Simulation summary

formula & space group & theory & result \\
\hline
monoclinic La$_{5}$Lu$_{3}$O$_{12}$ & Pm & r²SCAN & mean distance from La to its 6 nearest neighbours 2.463 Å; mean distance from Lu to its 6 nearest neighbours 2.350 Å \\
La2Y3Ta2O12 & C2/m & r²SCAN & mean distance from La to its 6 nearest neighbours 2.452 Å; mean distance from Y to its 6 nearest neighbours 2.341 Å \\